DFT results

compound, space group, theory, result
Ca2Pt3CuAl4, P-4m2, DFT-r2SCAN, calcium 3d density of states at the Fermi energy per eV per calcium atom 0.42; platinum 5d density of states at the Fermi energy per eV per platinum atom 0.24; copper 3d density of states at the Fermi energy per eV per copper atom 0.10; aluminum 3p density of states at the Fermi energy per eV per aluminum atom 0.51
CuNi14V, P4/mmm, DFT-r2SCAN, NN Ni–Ni separation 2.46 Å; minimum nickel–copper bond distance d_min 2.47 Å; minimum vanadium–nickel bond distance d_min 2.47 Å